Sr2CoN2 (space group I4/mmm, No. 139) was studied in DFT-r2SCAN, where its mean Bader basin volume V_Bader of Sr equals 18.2 Å^3, its mean Bader basin volume V_Bader of Co equals 19.9 Å^3 and its mean Bader basin volume V_Bader of N equals 18.2 Å^3.
Within r²SCAN+rVV10, AgSeCl5 (space group C2/c, No. 15) is found to have a mean Bader basin volume V_Bader of Ag of 24.4 Å^3, a mean Bader basin volume V_Bader of Se of 14.5 Å^3 and a mean Bader basin volume V_Bader of Cl of 29.1 Å^3.
Within DFT-r2SCAN, SrIrBN (space group P4/nmm, No. 129) is found to have a mean Bader basin volume V_Bader of Sr of 16.4 Å^3, a mean Bader basin volume V_Bader of Ir of 18.6 Å^3, a mean Bader basin volume V_Bader of B of 4.9 Å^3 and a mean Bader basin volume V_Bader of N of 17.4 Å^3.
BaZn4Sn12 (space group Im-3, No. 204) was studied in DFT-r2SCAN, where its mean Bader basin volume V_Bader of Ba equals 28.4 Å^3, its mean Bader basin volume V_Bader of Zn equals 18.2 Å^3 and its mean Bader basin volume V_Bader of Sn equals 29.1 Å^3.
TiCr2B4 (space group Immm, No. 71) was studied in DFT-r2SCAN, where its mean Bader basin volume V_Bader of Ti equals 7.8 Å^3, its mean Bader basin volume V_Bader of Cr equals 9.2 Å^3 and its mean Bader basin volume V_Bader of B equals 8.4 Å^3.
Within DFT-r2SCAN, SrCaMgF6 (space group P-31c, No. 163) is found to have a mean Bader basin volume V_Bader of Sr of 17.8 Å^3, a mean Bader basin volume V_Bader of Ca of 11.8 Å^3, a mean Bader basin volume V_Bader of Mg of 4.5 Å^3 and a mean Bader basin volume V_Bader of F of 17.0 Å^3.
Within DFT-r2SCAN, CsTmP4O12·6H2O (space group C2/c, No. 15) is found to have a mean Bader basin volume V_Bader of Cs of 34.6 Å^3, a mean Bader basin volume V_Bader of Tm of 11.8 Å^3, a mean Bader basin volume V_Bader of H of 1.8 Å^3, a mean Bader basin volume V_Bader of P of 2.9 Å^3 and a mean Bader basin volume V_Bader of O of 17.2 Å^3.
Co3Ga4 (space group R-3m, No. 166) was studied in DFT-r2SCAN, where its mean Bader basin volume V_Bader of Co equals 12.4 Å^3 and its mean Bader basin volume V_Bader of Ga equals 13.2 Å^3.